DFT results

compound & space group & functional & result \\
\hline
BaGe4O9 (barium tetragermanate) & P321, No. 150 & r2SCAN with spin–orbit coupling & magnitude of the valence-band spin splitting 0.00 meV; conduction-band spin splitting 0.00 meV \\
K(NH3)2Cl & C2/c, No. 15 & r2SCAN with spin–orbit coupling & magnitude of the valence-band spin splitting 0.00 meV; linear-in-k valence-band spin-splitting parameter 0.00 eV Å; conduction-band spin splitting 0.00 meV; CB spin-splitting coefficient α 0.00 eV Å \\
CoIn(BO3)2 & R-3 & r2SCAN with spin–orbit coupling & magnitude of the valence-band spin splitting 0.00 meV; linear-in-k valence-band spin-splitting parameter 0.00 eV Å; conduction-band spin splitting 0.00 meV; CB spin-splitting coefficient α 0.00 eV Å \\
C12H22N4 & P-1, No. 2 & r2SCAN with spin–orbit coupling & magnitude of the valence-band spin splitting 0.00 meV; linear-in-k valence-band spin-splitting parameter 0.00 eV Å; conduction-band spin splitting 0.00 meV; CB spin-splitting coefficient α 0.00 eV Å \\
Li2Hf(OH)6 & R-3, No. 148 & r2SCAN with spin–orbit coupling & magnitude of the valence-band spin splitting 0.00 meV; linear-in-k valence-band spin-splitting parameter 0.00 eV Å; conduction-band spin splitting 0.00 meV; CB spin-splitting coefficient α 0.00 eV Å \\
C16H15AgClN3 & P-1, No. 2 & r2SCAN with spin–orbit coupling & magnitude of the valence-band spin splitting 0.00 meV; linear-in-k valence-band spin-splitting parameter 0.00 eV Å; conduction-band spin splitting 0.00 meV; CB spin-splitting coefficient α 0.00 eV Å \\
C4H8AgFN8 & P-1, No. 2 & r2SCAN with spin–orbit coupling & magnitude of the valence-band spin splitting 0.00 meV; linear-in-k valence-band spin-splitting parameter 0.00 eV Å; conduction-band spin splitting 0.00 meV; CB spin-splitting coefficient α 0.00 eV Å \\
Cs2LiAg3F12 & R-3, No. 148 & r2SCAN with spin–orbit coupling & magnitude of the valence-band spin splitting 0.00 meV; linear-in-k valence-band spin-splitting parameter 0.00 eV Å; conduction-band spin splitting 0.00 meV; CB spin-splitting coefficient α 0.00 eV Å \\
Na3LiTi2Se6 & C2/m, No. 12 & r2SCAN with spin–orbit coupling & magnitude of the valence-band spin splitting 0.00 meV; linear-in-k valence-band spin-splitting parameter 0.00 eV Å; conduction-band spin splitting 0.00 meV; CB spin-splitting coefficient α 0.00 eV Å \\
CsYbCl3 & Pm-3m, No. 221 & r2SCAN with spin–orbit coupling & magnitude of the valence-band spin splitting 0.00 meV; linear-in-k valence-band spin-splitting parameter 0.00 eV Å; conduction-band spin splitting 0.00 meV; CB spin-splitting coefficient α 0.00 eV Å \\
C24H37AuCl4O10 & P-1 & r2SCAN with spin–orbit coupling & magnitude of the valence-band spin splitting 0.00 meV; linear-in-k valence-band spin-splitting parameter 0.00 eV Å; conduction-band spin splitting 0.00 meV; CB spin-splitting coefficient α 0.00 eV Å \\
NaBi2Cl7 & P-1 & r2SCAN with spin–orbit coupling & magnitude of the valence-band spin splitting 0.00 meV; linear-in-k valence-band spin-splitting parameter 0.00 eV Å; conduction-band spin splitting 0.00 meV; CB spin-splitting coefficient α 0.00 eV Å \\
NaBaZr2F11 & I4_1/a, No. 88 & r2SCAN with spin–orbit coupling & magnitude of the valence-band spin splitting 0.00 meV; linear-in-k valence-band spin-splitting parameter 0.00 eV Å; conduction-band spin splitting 0.00 meV; CB spin-splitting coefficient α 0.00 eV Å \\
AlPaTiO6 & P-31c, No. 163 & r2SCAN with spin–orbit coupling & magnitude of the valence-band spin splitting 0.00 meV; linear-in-k valence-band spin-splitting parameter 0.00 eV Å; conduction-band spin splitting 0.00 meV; CB spin-splitting coefficient α 0.00 eV Å \\
C9H9NO2 & P-1, No. 2 & r2SCAN with spin–orbit coupling & magnitude of the valence-band spin splitting 0.00 meV; linear-in-k valence-band spin-splitting parameter 0.00 eV Å; conduction-band spin splitting 0.00 meV; CB spin-splitting coefficient α 0.00 eV Å \\
BiGeSbO6 & P312 & r2SCAN with spin–orbit coupling & magnitude of the valence-band spin splitting 0.00 meV; conduction-band spin splitting 6 meV; CB spin-splitting coefficient α 0.21 eV Å \\